First-principles data

| crystal | space group | case | theory | result |
|---|---|---|---|---|
| (010)-oriented orthorhombic InSc2N3 surface | Immm | thickness t = 9.1 Å | DFT-PBEsol | surface energy γ 1.11 J/m² |
| (10-10)-oriented trigonal PtZnSn2 surface | P-3m1 | thickness t = 3.8 Å | DFT-PBE | surface energy γ 0.60 J/m² |
| monoclinic Zn5S4Se | Cm | - | DFT-PBEsol | a-axis lattice constant 6.626 Å; b-axis length 3.825 Å; c-axis length 15.82 Å |
| orthorhombic TiCrTa2O8 | Imm2 | - | r²SCAN+rVV10 | largest single-site spin moment (m_max) 2.471 μB; mixing enthalpy with respect to I41md CrTaO4 and I41md TiTaO4 -5.859 meV/atom |
| rhombohedral Mg2SnSiO6 | R3 | - | MACE-MPA-0 (machine-learned potential) | formation enthalpy -2.51 eV/atom |
| (11-20)-oriented hexagonal BaAlSi surface | P-6m2 | thickness t = 8.6 Å | PET-MAD-S 1.6 (machine-learned potential) | surface energy γ 0.89 J/m² |
| tetragonal CsAs4F13 | I-4 | neutral F vacancy (site 2 of 4), 36-site supercell | r²SCAN+D3(BJ) | total spin magnetic moment of the cell 1 μB; largest single-site spin moment (m_max) 0.142 μB |
| (100)-oriented orthorhombic InGa2As3 surface | Imm2 | thickness t = 8.1 Å | HSEsol | VBM depth below vacuum 5.38 eV |